an O vacancy near the interface of HfO2/SiO2 on Si(110) (0.5 Å into the amorphous SiO2 from interface 1, the upper (110) face of Si against SiO2, total charge 0, reaction: Si-Si + H2O → Si-OH + H-Si) was studied in HSE06 (remark: one path at one site in one model; not checked against measurements), where its E_IS relative to neutral site + H2O(g) equals 0.08 eV and its E_FS − E(site⁰) − E(H2O, gas) equals -0.55 eV.
Within HISS, a non-defective Si-O bond near the SiO2-on-Si0.5Ge0.5(001) interface (Si0.5Ge0.5 strained to Si) (0.6 Å into the Si0.5Ge0.5 from interface 1, total charge 0, reaction: Si-O + H2O → Si-OH + H-O) (remark: one path at one site in one model; not checked against measurements) is found to have an E_IS relative to neutral site + H2O(g) of 0.14 eV, an apparent activation energy relative to the separated neutral site and gas-phase H2O of 1.86 eV and an E_FS − E(site⁰) − E(H2O, gas) of 1.20 eV.
vacant O site near the junction of GeO2 with the (001) surface of Ge (1.9 Å into the amorphous GeO2 from interface 1, total charge 0, reaction: Ge-Ge + H2O → Ge-OH + H-Ge) was studied in RPBE (remark: one path at one site in one model; may include a change elsewhere in the stack; not checked against measurements), where its E_IS relative to neutral site + H2O(g) equals 0.36 eV and its apparent activation energy relative to the separated neutral site and gas-phase H2O equals 1.93 eV.
near-interfacial V_O in Si0.75Ge0.25(001)/SiO2/HfO2 (Si0.75Ge0.25 pseudomorphic to Si) (1.2 Å into the amorphous SiO2 from interface 1, the upper (001) face of Si0.75Ge0.25 against SiO2, total charge 0, reaction: Si-Si + H2O → Si-OH + H-Si) was studied in RPBE (remark: one path at one site in one model; may include a change elsewhere in the stack; not checked against measurements), where its E_IS relative to neutral site + H2O(g) equals 0.26 eV, its apparent activation energy relative to the separated neutral site and gas-phase H2O equals 1.30 eV and its E_FS − E(site⁰) − E(H2O, gas) equals -0.94 eV.